compound; symmetry; case; method; calculated lowest direct bandgap [eV]
tetragonal NbAlPb2O6; P4/mmm; under uniaxial strain of +3% in the [110] direction, other dimensions fixed; HSE06@PBE; 2.477